crystal  system  functional  remark  result
a-In-Ga-O (cation ratio In:Ga = 1:2)  Ga atom (bonded to 4 O; 3.79 Å from the defect) at interstitial H (charge -1; as H on metal; nearest metals In at 1.8 Å, Ga at 2.3 Å, Ga at 2.5 Å, In at 3.0 Å and In at 3.1 Å)  LAK on r2SCAN geometries  such values missed their lab check; a learned potential made the glass; usually not the lowest form at this charge  quadrupole coupling C_Q of ⁷¹Ga -16.0 MHz
a-Ga-Zn-O (cation ratio Ga:Zn = 5:1)  Ga atom (bonded to 5 O at 1.89 to 2.01 Å), no defects, quench #6  r2SCAN with semicore states  such values missed their lab check; a learned potential made the glass  quadrupole coupling C_Q of ⁷¹Ga 14.6 MHz
amorphous In-Ga-Zn oxide (In:Ga:Zn = 5:1:6)  Ga atom (bonded to 4 O at 1.82 to 1.91 Å), defect-free, quenched sample 7  LAK on r2SCAN geometries  such values missed their lab check; a learned potential made the glass  quadrupole coupling C_Q of ⁷¹Ga -16.3 MHz
a-In-Ga-O (cation ratio In:Ga = 1:5)  Ga atom (bonded to 5 O at 1.84 to 1.92 Å), no defects, quench #7  LAK on r2SCAN geometries  such values missed their lab check; a learned potential made the glass  quadrupole coupling C_Q of ⁷¹Ga 16.8 MHz
a-InGaZnO4 (cooling rate 3 K/ps)  Ga atom (bonded to 5 O at 1.85 to 2.03 Å) (the higher in coupling of 2 such), no defects, quench #6  r2SCAN with semicore states  such values missed their lab check; a learned potential made the glass; the sign means little, as η is near 1  quadrupole coupling C_Q of ⁷¹Ga -17.3 MHz
a-Ga-Zn-O (cation ratio Ga:Zn = 2:1)  Ga atom (bonded to 4 O; 3.34 Å from the defect) at an O vacancy (charge 0; the missing O was bonded to 2 Ga and 1 Zn; nearest metals Ga at 1.5 Å, Ga at 1.5 Å, Zn at 2.3 Å, Ga at 2.9 Å and Ga at 3.3 Å)  HSE06 on r2SCAN geometries  such values missed their lab check; a learned potential made the glass  quadrupole coupling C_Q of ⁷¹Ga -14.0 MHz
a-In-Ga-O (cation ratio In:Ga = 3:1)  Ga atom (bonded to 4 O; to 6 O without the defect; 2.98 Å from the defect) at interstitial H (charge -1; as H on metal; nearest metals In at 1.7 Å, In at 2.1 Å, In at 2.9 Å, Ga at 3.0 Å and In at 3.6 Å)  r²SCAN  such values missed their lab check; a learned potential made the glass; usually not the lowest form at this charge; includes a lasting rearrangement of the glass  quadrupole coupling C_Q of ⁷¹Ga -25.0 MHz; field-gradient asymmetry η 0.21
non-crystalline In–Ga–Zn oxide with [In]:[Ga]:[Zn] = 3:2:1  Ga atom (with a share of the trapped electrons; neighbours O at 1.88, 1.93 and 2.02 Å; nearest metal Zn at 2.65 Å; 1.6 Å from the defect) at an O vacancy (charge 0; the missing O was bonded to 1 In, 1 Ga and 1 Zn; nearest metals Zn at 1.6 Å, Ga at 1.6 Å, In at 2.2 Å, Ga at 3.2 Å and Ga at 3.7 Å)  HSE06 on r2SCAN geometries  such values missed their lab check; a learned potential made the glass  quadrupole coupling C_Q of ⁷¹Ga 18.3 MHz; field-gradient asymmetry η 0.73
amorphous In-Ga-Zn oxide (In:Ga:Zn = 2:3:1)  Ga atom (bonded to 5 O; 2.39 Å from the defect) at interstitial H (charge +1; as a hydroxyl; nearest metals Ga at 2.4 Å, Ga at 2.5 Å, Ga at 2.9 Å, Ga at 2.9 Å and In at 3.4 Å)  LAK on r2SCAN geometries  such values missed their lab check; a learned potential made the glass  quadrupole coupling C_Q of ⁷¹Ga 25.0 MHz
non-crystalline In–Ga–Zn oxide with [In]:[Ga]:[Zn] = 1:4:1  Ga atom (bonded to 4 O; 3.18 Å from the defect) at an O vacancy (charge 0; the missing O was bonded to 2 Ga and 1 Zn; nearest metals Zn at 1.3 Å, Ga at 1.5 Å, Ga at 2.9 Å, Ga at 3.2 Å and Ga at 3.3 Å)  HSE06 on r2SCAN geometries  such values missed their lab check; a learned potential made the glass  quadrupole coupling C_Q of ⁷¹Ga 11.5 MHz
amorphous Ga2O3  Ga atom (bonded to 4 O; 3.42 Å from the defect) at interstitial H (charge +1; as a hydroxyl; nearest metals Ga at 2.5 Å, Ga at 2.5 Å, Ga at 2.6 Å, Ga at 2.8 Å and Ga at 2.8 Å)  r²SCAN  such values missed their lab check; a learned potential made the glass  quadrupole coupling C_Q of ⁷¹Ga -12.7 MHz; field-gradient asymmetry η 0.74
non-crystalline In–Ga–Zn oxide with [In]:[Ga]:[Zn] = 1:1:4  Ga atom (bonded to 4 O at 1.85 to 1.87 Å), no defects, quench #6  r2SCAN with semicore states  such values missed their lab check; a learned potential made the glass  quadrupole coupling C_Q of ⁷¹Ga -11.0 MHz
a-Ga-Zn-O (cation ratio Ga:Zn = 1:1)  Ga atom (bonded to 4 O; 3.69 Å from the defect) at an O vacancy (charge +2; the missing O was bonded to 1 Ga and 2 Zn; nearest metals Zn at 2.5 Å, Zn at 2.5 Å, Ga at 2.8 Å, Ga at 3.1 Å and Ga at 3.4 Å)  LAK on r2SCAN geometries  such values missed their lab check; a learned potential made the glass; includes a lasting rearrangement of the glass  quadrupole coupling C_Q of ⁷¹Ga -11.3 MHz
a-Ga-Zn-O (cation ratio Ga:Zn = 1:2)  Ga atom (neighbours O at 1.81, 1.84 and 1.94 Å; H at 1.58 Å; nearest metal Ga at 2.85 Å; 1.58 Å from the defect) at an O vacancy holding one H (charge -1; as H on metal; the missing O was bonded to 2 Ga and 1 Zn; nearest metals Zn at 1.8 Å, Ga at 1.9 Å, Ga at 2.1 Å, Zn at 2.7 Å and Ga at 3.4 Å)  HSE06 on r2SCAN geometries  such values missed their lab check; a learned potential made the glass; metals trap two of the electrons, and in HSE06 such forms are almost never as stable as charge +1  quadrupole coupling C_Q of ⁷¹Ga 27.8 MHz; field-gradient asymmetry η 0.49
a-In-Ga-O (cation ratio In:Ga = 2:1)  Ga atom (bonded to 4 O; to 5 O without the defect; 2.22 Å from the defect) at an O vacancy (charge 0; the missing O was bonded to 2 In and 2 Ga; nearest metals Ga at 1.6 Å, In at 2.1 Å, Ga at 2.2 Å, In at 2.4 Å and Ga at 3.4 Å)  LAK on r2SCAN geometries  such values missed their lab check; a learned potential made the glass; the structure isn't a minimum in HSE06  quadrupole coupling C_Q of ⁷¹Ga 35.8 MHz
non-crystalline In–Ga–Zn oxide with [In]:[Ga]:[Zn] = 1:2:1  Ga atom (bonded to 4 O; 3.42 Å from the defect) at an O vacancy with two H 2.2 and 4.7 Å away (charge +2; as one H on metal and a hydroxyl; the missing O was bonded to 2 In, 1 Ga and 1 Zn; the metals nearest to the vacant site are Zn at 2.0 Å, Ga at 2.1 Å, In at 2.5 Å, In at 2.9 Å and Ga at 3.2 Å)  HSE06 on r2SCAN geometries  such values missed their lab check; a learned potential made the glass  quadrupole coupling C_Q of ⁷¹Ga 8.9 MHz